With r²SCAN, we obtain for CoPt4Be3 (space group I4/mmm) an elastic shear modulus of 81.4 GPa and a Young's modulus of elasticity of 217 GPa. With r²SCAN, we obtain for Li4TeO5 (space group I4/m) an elastic shear modulus of 57 GPa and a Young's modulus of elasticity of 134 GPa. Calculations on Co3Ni4B3 (space group P6_3mc) with PBEsol yield an elastic shear modulus of 89 GPa and a Young's modulus of elasticity of 241 GPa. With r²SCAN, we obtain for Fe3Co4In (space group Im-3m) an elastic shear modulus of 103 GPa and a Young's modulus of elasticity of 260 GPa. Calculations on TiMoMn4 (space group F-43m) with r²SCAN yield an elastic shear modulus of 83 GPa and a Young's modulus of elasticity of 195 GPa. Calculations on Mn2Fe2Tc2O9 (space group P-3c1) with r²SCAN yield an elastic shear modulus of 72 GPa and a Young's modulus of elasticity of 191 GPa. With r²SCAN, we obtain for MnOs2B (space group R3m) an elastic shear modulus of 166 GPa and a Young's modulus of elasticity of 413 GPa. With r2SCAN+U, we obtain for Mg6Ni4Mn5O20 (space group C2) an elastic shear modulus of 90 GPa and a Young's modulus of elasticity of 223 GPa. Calculations on Ta5B2As (space group I4/mcm) with r²SCAN yield an elastic shear modulus of 168.2 GPa and a Young's modulus of elasticity of 414 GPa. With r²SCAN, we obtain for HfV2C (space group I4/mmm) an elastic shear modulus of 116 GPa and a Young's modulus of elasticity of 287 GPa. Calculations on RbKLiAlF6 (space group Pnma) with r²SCAN yield an elastic shear modulus of 22 GPa and a Young's modulus of elasticity of 58 GPa. Calculations on V4O9(OH) (space group Aem2) with r2SCAN+U yield an elastic shear modulus of 30 GPa and a Young's modulus of elasticity of 76 GPa. With r²SCAN, we obtain for Zr6MnRu3Al2O2 (space group Imm2) an elastic shear modulus of 87 GPa and a Young's modulus of elasticity of 223 GPa. Calculations on NiPd3Cu2 (space group P-3m1) with PBEsol yield an elastic shear modulus of 37 GPa and a Young's modulus of elasticity of 105 GPa. With r2SCAN+U, we obtain for FeCrO3 (space group R-3) an elastic shear modulus of 103 GPa and a Young's modulus of elasticity of 267 GPa. With PBEsol, we obtain for RuO2 (space group P4_2/mnm) an elastic shear modulus of 97.5 GPa and a Young's modulus of elasticity of 262 GPa. Calculations on CoAl3O6 (space group R32) (no spin) with r²SCAN yield an elastic shear modulus of 166 GPa and a Young's modulus of elasticity of 411 GPa. Calculations on Sr9Mo7O24 (space group R-3) with r²SCAN yield an elastic shear modulus of 72 GPa and a Young's modulus of elasticity of 187 GPa. With r2SCAN+rVV10, we obtain for ZrSn2O4 (space group C2/m) an elastic shear modulus of 31 GPa and a Young's modulus of elasticity of 74 GPa. Calculations on MgSi(BO3)2 (space group R-3) with r²SCAN yield an elastic shear modulus of 119 GPa and a Young's modulus of elasticity of 293 GPa. With PBEsol, we obtain for antiperovskite Co3ZnC an elastic shear modulus of 127 GPa and a Young's modulus of elasticity of 325 GPa. Calculations on Ru3O8 (space group P2_1/c) with r²SCAN yield an elastic shear modulus of 100 GPa and a Young's modulus of elasticity of 242 GPa. With PBEsol, we obtain for Co7H (space group R-3m) an elastic shear modulus of 122 GPa and a Young's modulus of elasticity of 314 GPa. With r2SCAN+rVV10, we obtain for HfHO (space group P-4m2) an elastic shear modulus of 79 GPa and a Young's modulus of elasticity of 208 GPa.